DFT results

- W10Ge10Si9 (P-4), (001) surface, slab: large: r²SCAN H adsorption energy (r2SCAN) -0.35 eV, Cl adsorption energy (r2SCAN) -0.98 eV, difference in adsorption energies (H minus Cl) at the r²SCAN level 0.63 eV
- AlGaFe(0 0 1) surface (No. 107), slab: large: r²SCAN H adsorption energy (r2SCAN) -0.45 eV, N adsorption energy (r2SCAN) -1.10 eV, difference in adsorption energies (H minus N) at the r²SCAN level 0.65 eV
- HfTiSiS2 (P4/nmm), (001) surface, slab: large: r²SCAN H adsorption energy (r2SCAN) 0.35 eV, energy of adsorption of CO (r²SCAN meta-GGA) -0.79 eV, E_ads(H) − E_ads(CO) (r²SCAN) 1.14 eV
- V6Cu2O15(0 1 0) surface (No. 2): r²SCAN H adsorption energy (r2SCAN) -0.38 eV